Calculated properties

## Ag1 In1 La2 Rh1 (space group No. 11)
DFT-r2SCAN results
Im ε$_{inter}$ at ħω = 0.5 eV: 61
Im ε$_{inter}$ at ħω = 0.75 eV: 52
Im ε$_{inter}$ at ħω = 1 eV: 36
Im ε$_{inter}$ at ħω = 1.25 eV: 27
Im ε$_{inter}$ at ħω = 1.5 eV: 22
Im ε$_{inter}$ at ħω = 2 eV: 18

## Al2 La1 Pd4 Y1 (space group No. 187)
DFT-r2SCAN results
Im ε$_{inter}$ at ħω = 3 eV: 9.8
Im ε$_{inter}$ at ħω = 5 eV: 7.2

## Ir1 Pd2 Rh5 (space group No. 139)
DFT-r2SCAN results
Im ε$_{inter}$ at ħω = 3 eV: 15
Im ε$_{inter}$ at ħω = 5 eV: 4.1

## Mg4 Pd1 Pt2 (space group No. 166)
DFT-r2SCAN results
Im ε$_{inter}$ at ħω = 0.5 eV: 35
Im ε$_{inter}$ at ħω = 0.75 eV: 60
Im ε$_{inter}$ at ħω = 1 eV: 60
Im ε$_{inter}$ at ħω = 1.25 eV: 35
Im ε$_{inter}$ at ħω = 1.5 eV: 20
Im ε$_{inter}$ at ħω = 2 eV: 14

## ordered Cu$_{2}$Sn$_{0.5}$Ge$_{0.5}$ (space group No. 63)
DFT-r2SCAN results
Im ε$_{inter}$ at ħω = 0.5 eV: 107
Im ε$_{inter}$ at ħω = 0.75 eV: 65
Im ε$_{inter}$ at ħω = 1 eV: 49
Im ε$_{inter}$ at ħω = 1.25 eV: 39
Im ε$_{inter}$ at ħω = 1.5 eV: 24
Im ε$_{inter}$ at ħω = 2 eV: 14

## Ge1 Ir5 Ti2 (space group No. 55)
DFT-r2SCAN results
Im ε$_{inter}$ at ħω = 0.5 eV: 26
Im ε$_{inter}$ at ħω = 0.75 eV: 30
Im ε$_{inter}$ at ħω = 1 eV: 27
Im ε$_{inter}$ at ħω = 1.25 eV: 24
Im ε$_{inter}$ at ħω = 1.5 eV: 30
Im ε$_{inter}$ at ħω = 2 eV: 34

## Cu3 Sc2 Si1 (space group No. 194)
DFT-r2SCAN results
Im ε$_{inter}$ at ħω = 3 eV: 11
Im ε$_{inter}$ at ħω = 5 eV: 8.5

## P3 Sc4 Te1 (space group No. 194)
DFT-r2SCAN results
Im ε$_{inter}$ at ħω = 0.5 eV: 6.0
Im ε$_{inter}$ at ħω = 0.75 eV: 29
Im ε$_{inter}$ at ħω = 1 eV: 21
Im ε$_{inter}$ at ħω = 1.25 eV: 8.4
Im ε$_{inter}$ at ħω = 1.5 eV: 7.9
Im ε$_{inter}$ at ħω = 2 eV: 9.3